Simulation summary

SevenNet-0 (machine-learned potential) gives NbMo in Amm2 a min. optical phonon freq. at Γ (imag. as negative) of 86.12 cm-1.